DFT results

Crystal & Symmetry & Method & Heat of formation [eV/atom] \\
\hline
Co$_3$Ga$_2$Ge$_2$ & Immm, no. 71 & r²SCAN+rVV10 & -0.11 \\
Mg3HgS2SeTe & Cm & r²SCAN & -1.09 \\
Mg$_6$SnO$_8$ & Fm$\bar{3}$m, no. 225 & GGA-PBEsol & -2.51 \\
IrRh3 & Pmmm & PET-OMAD-S (machine-learned potential) & -0.02 \\